Simulation summary

r²SCAN+U gives tetragonal LiGeBO4 (I-4) a density of 3.67 g/cm³ and an energy above competing phases of -15 meV/atom. DFT-PBE predicts that hexagonal Ta3C2S2 (P-6m2) (no spin) has a density of 9.09 g/cm³, a cohesive energy of 7.39 eV/atom and a states at Fermi level of 0.51 per eV per atom.